| Crystal | Theory | Remark | ΔE_ads from the free atom (negative = exothermic) [eV] |
|---|---|---|---|
| one Ta atom adsorbed on bare NiSi(010) (Pnma, b < a and b < c) | RPBE | the same calculation in r2SCAN+rVV10 missed its lab check on metal adatoms; the adatom is metastable, as it's lower once it enters or rearranges the surface; the thin slab distorts; the surface is metastable, as it has a lower form | -6.851 |
| single Mo adatom on the Al_0.75Pt_0.25 top layer of Al(111) | DFT-PBEsol | the same calculation in r2SCAN+rVV10 missed its lab check on metal adatoms; a lower site may have been missed; the adatom is metastable, as it's lower once it enters or rearranges the surface; the added element's arrangement is assumed | -3.344 |